DFT results

GeSb₂Se₂Te₂, sheet, uniaxial strain εxx = -0.75%, x ∥ shortest lattice vector | HSE06@PBE | calculated smallest direct gap: 1.035 eV
CdI2-type magnesium diiodide, +0.8% biaxial strain parallel to (0001) | optB88-vdW (remark: without LO-TO splitting) | top optical phonon: 263 cm-1